Computed values

Pb4MgS3Se2 in I4mm (on the lattice of Pb4CdS3Se2) was studied in r2SCAN meta-GGA, where its lowest optical phonon frequency at Γ (imaginary shown as negative) equals -69.78 cm^-1.
the Ba-Sr-Cu compound BaSr₂Cu in #99 was studied in PET-OMAD-S (machine-learned potential), where its lowest optical phonon frequency at Γ (imaginary shown as negative) equals 40.67 cm^-1.
Within MACE-MPA-0 (machine-learned potential), YGeS in P4/nmm is found to have a lowest optical phonon frequency at Γ (imaginary shown as negative) of 47.96 cm^-1.
Within r2SCAN meta-GGA, the barium tungsten oxide Ba₂WO₅ in #62 (+3.6% axial strain in the [100] direction) is found to have a lowest optical phonon frequency at Γ (imaginary shown as negative) of -63.59 cm^-1, a relative permittivity εr (electronic contribution, averaged over directions) of 4.149 and a long-wavelength refractive index n∞ averaged over polarisation directions of 2.037.
MgZn3Se3Te in P3m1 (-1% biaxial strain in the (11-20) plane) was studied in r2SCAN meta-GGA, where its lowest optical phonon frequency at Γ (imaginary shown as negative) equals 39.11 cm^-1.
Ba₂PBr in #166 (at the lattice parameters of Ba₂PCl) was studied in DFT (PBEsol), where its lowest optical phonon frequency at Γ (imaginary shown as negative) equals 82.40 cm^-1.
Within r2SCAN meta-GGA, SrZrO₂Se in #99 is found to have a lowest optical phonon frequency at Γ (imaginary shown as negative) of 112.7 cm^-1, an isotropic average of the lattice thermal conductivity tensor at 300 K of 12.11 W/(m·K), a lattice contribution to the thermal conductivity normal to the c axis at 300 K of 14.13 W/(m·K), a κL,c(300 K) of 8.068 W/(m·K) and an isotopically pure lattice thermal conductivity κ_pure at 300 K, averaged over x, y and z of 12.36 W/(m·K).
ordered Hg₀.₅Cd₀.₅Se₀.₇₅Te₀.₂₅ in #115 was studied in PET-OMat-S (machine-learned potential), where its lowest optical phonon frequency at Γ (imaginary shown as negative) equals 18.39 cm^-1.
Within DFT (PBEsol), the strontium silver nitride Sr₆AgN in #12 is found to have a lowest optical phonon frequency at Γ (imaginary shown as negative) of 48.88 cm^-1.
Within PET-MAD-S 1.6 (machine-learned potential), AgCaYF6 in P3 is found to have a lowest optical phonon frequency at Γ (imaginary shown as negative) of 25.43 cm^-1.
the zinc zirconium oxide Zn₂ZrO₄ in #74 was studied in DFT (PBEsol), where its lowest optical phonon frequency at Γ (imaginary shown as negative) equals 39.09 cm^-1, its relative permittivity εr (electronic contribution, averaged over directions) equals 4.689 and its long-wavelength refractive index n∞ averaged over polarisation directions equals 2.165.
YCuOTe in #129 was studied in DFT (PBEsol), where its lowest optical phonon frequency at Γ (imaginary shown as negative) equals 57.99 cm^-1, its relative permittivity εr (electronic contribution, averaged over directions) equals 9.213 and its long-wavelength refractive index n∞ averaged over polarisation directions equals 3.035.
ordered TiNbSe₀.₅S₀.₅ in #74 was studied in r2SCAN+D3(BJ), where its lowest optical phonon frequency at Γ (imaginary shown as negative) equals 71.35 cm^-1.
Within r2SCAN+D4, MgZnTe2 in P-4m2 (-1.5% biaxial strain in the (001) plane) is found to have a lowest optical phonon frequency at Γ (imaginary shown as negative) of 42.54 cm^-1, a relative permittivity εr (electronic contribution, averaged over directions) of 6.241, a long-wavelength refractive index n∞ averaged over polarisation directions of 2.498 and an optical anisotropy Δn (ne − no) of -0.025.
Zr2GeC in R3m (on the lattice of Ti2GeC) was studied in DFT (PBEsol), where its lowest optical phonon frequency at Γ (imaginary shown as negative) equals 162.3 cm^-1.
the V-Rh-Ni compound VRh₂Ni in #123 was studied in HSE06 hybrid DFT, where its lowest optical phonon frequency at Γ (imaginary shown as negative) equals 125.5 cm^-1.
the barium aluminum bismuth antimonide Ba₂Al₆BiSb in #38 was studied in r2SCAN meta-GGA, where its lowest optical phonon frequency at Γ (imaginary shown as negative) equals 34.81 cm^-1.
Within rVV10, C₄O₆ in #14 is found to have a lowest optical phonon frequency at Γ (imaginary shown as negative) of -166.3 cm^-1.
AcAg₂BS₄ in #23 (uniaxially strained by -3.6% along [100], zero transverse strain) was studied in HSE06 hybrid DFT, where its lowest optical phonon frequency at Γ (imaginary shown as negative) equals 31.34 cm^-1.
YRh2NiB in P4/mmm was studied in PET-OMat-S (machine-learned potential), where its lowest optical phonon frequency at Γ (imaginary shown as negative) equals 101.8 cm^-1.
LaSc₂NS₂ in #164 was studied in HSE06 hybrid DFT, where its lowest optical phonon frequency at Γ (imaginary shown as negative) equals 107.7 cm^-1.
Within r2SCAN meta-GGA, the zinc cobalt nitride Zn₃CoN in #123 (+2% axial strain in the [001] direction) is found to have a lowest optical phonon frequency at Γ (imaginary shown as negative) of -103.6 cm^-1.
Within r2SCAN meta-GGA, the yttrium cobalt germanide YCo₂Ge₂ in #139 (ε_biax = -3% in the (001) plane) is found to have a lowest optical phonon frequency at Γ (imaginary shown as negative) of 151.3 cm^-1.
ordered Lu₂S₂Te₀.₅Se₀.₅ in #12 (at the lattice parameters of Y₄S₄TeSe) was studied in HSE06 hybrid DFT, where its lowest optical phonon frequency at Γ (imaginary shown as negative) equals 26.94 cm^-1.